Computed values

Calculations on cubic ScPt (110)/hexagonal Ti₅Si₃ (101̄0) with r2SCAN+rVV10 yield a work of separation (WoS) of 3.35 J/m^2, a closest atomic contact across the interface of 2.38 Å and a CPD of 0.09 eV.

Calculations on largely disordered CaIr/amorphous Al₂O₃, with 2 interfacial O atoms per nm² with r²SCAN (remark: a learned potential made the glass; this method failed its lab check) yield a WF_eff of 3.078 eV.

Calculations on a cubic AlAs (100)/cubic BeTe (100) stack, lattice match 2 with r2SCAN+rVV10 with dielectric-dependent hybrid r2SCAN band edges (remark: this method missed its lab check) yield a conduction band offset ΔE_c (positive if lower in BeTe) of -1.10 eV.

With r2SCAN+rVV10, we obtain for tetragonal CuAlSe₂ (110)/cubic PbSe (110) a work of separation (WoS) of 0.55 J/m^2, a closest atomic contact across the interface of 2.43 Å and an interface dipole Δ of 1.10 eV.

Calculations on YOF (0001) (rhombohedral oxyfluoride type) covered by Pd (111) with r2SCAN+rVV10 with HSE06 band edges yield a Schottky barrier to the conduction band of 3.79 eV.

With r2SCAN with HSE06 band edges, we obtain for Sn₃Y/amorphous HfO₂ (remark: a learned potential made the glass; doubtful) a Schottky barrier to the valence band of 4.28 eV.

With r2SCAN+rVV10, we obtain for cubic SrCl₂ (110)/monoclinic Ba₃As₁₄ (010) a work of separation (WoS) of 0.38 J/m^2, a closest atomic contact across the interface of 3.03 Å and an interface dipole Δ of -1.22 eV.

With r2SCAN with HSE06 band edges, we obtain for Ni3Si on AlN(10-10) (remark: this method failed its lab check) a Schottky barrier to the conduction band of 2.67 eV and a Schottky barrier to the valence band of 2.94 eV.

Calculations on cubic Ir (100)/hexagonal GaN (112̄0) with r2SCAN+rVV10 yield a closest atomic contact across the interface of 2.12 Å and an interface dipole Δ of 0.84 eV.

With r2SCAN+rVV10, we obtain for I4/mmm ZrAl3(001) on I41/amd ThCl4(001) a closest atomic contact across the interface of 2.68 Å and an interface dipole Δ of 0.24 eV.

Calculations on the monolayer GaTe/NbC (100) interface with r2SCAN+rVV10 with HSE06 band edges (remark: this method failed a lab check: a barrier's change between two contacts, against spectra) yield a Schottky barrier to the conduction band of 0.319 eV and a Schottky barrier to the valence band of 1.804 eV.

With r2SCAN+rVV10, we obtain for LiNbO₃ (112̄0) (lithium niobate type) covered by Rh (111) (remark: this method failed a lab check: a work of adhesion's change between two substrates) an interfacial cleavage energy of 1.27 J/m^2, a metal–substrate work of adhesion W_a (not exceeding 2σ_metal) of 1.27 J/m^2 and an angle of contact of 122 degrees.